Al₃₁Bi₂Sb₁₅As₁₆ (P1); HSEsol; formation energy -0.37 eV per atom
hafnium titanium tungsten oxide Hf₃Ti₁₂WO₃₂ (P1); DFT-HSE06; formation energy -3.16 eV per atom